First-principles data

Pd2NiGe4 [R-3m] by MACE-MPA-0 (machine-learned potential) -> volume 17 Å³ per atom